First-principles data

GGA-PBEsol gives half-Heusler NiTiSb (lattice parameters set to NiMnSb values) a lowest optical phonon at the zone centre (negative if imaginary) of 226.1 cm⁻¹.
GGA-PBE predicts that CoIrAl2 [Fm-3m, No. 225] has a density of states within about 0.2 eV of the Fermi level of 0.416 states/eV per atom, a mean Fermi velocity of 3.381 10⁵ m/s, a Drude plasma energy (mean over directions) of 4.250 eV and a resistivity times mean free path, ρλ (mean over directions) of 16.15 10⁻¹⁶ Ω m².
PET-OMAD-S+D3(BJ) (machine-learned potential) gives ordered InTe0.5Se0.25S0.25 [P3m1, No. 156] (remark: without LO-TO splitting) a highest zone-center phonon of 246 cm-1.
PBEsol+U predicts that Mn2Ta2O7 [Fd-3m] (spins ferromagnetic) has a largest spin moment on one atom of 4.681 μB.
PET-OMat-S (machine-learned potential) gives L10 iron platinum [P4/mmm, No. 123] (+1.5% (001) biaxial strain, out-of-plane dimension fixed) (remark: without LO-TO splitting) a highest zone-center phonon of 234 cm-1.
GGA-PBE gives VPO5 [P4/n] (remark: doubtful: it includes the strain energy of another functional's geometry) a formation energy of -2.15 eV/atom. In the lab, VPO5 (phase not stated) shows a formation enthalpy of -1658.5 kJ/mol, or -2.4556 eV/atom (298 K).
PET-OMAD-S+D3(BJ) (machine-learned potential) gives Y3InS3Se3 [R3m] a formation energy of -1.64 eV/atom.
PET-OMat-S (machine-learned potential) predicts that In2GaS3 [Immm, No. 71] has a volume of 22.0 Å³/atom.